We ran DFT-r2SCAN on Ti5Si2Sb in I4/mcm and found that its absorption cross section per unit volume of a small sphere in water from 400 to 700 nm is 16 μm²/μm³ and its absorption cross section per unit volume of a small sphere in water from 700 to 1350 nm is 6.3 μm²/μm³.
When Sr2Ag3Zn4Al in P-4m2 is calculated with DFT-r2SCAN, the absorption cross section per unit volume of a small sphere in water from 400 to 700 nm is 25 μm²/μm³ and the absorption cross section per unit volume of a small sphere in water from 700 to 1350 nm is 3.6 μm²/μm³.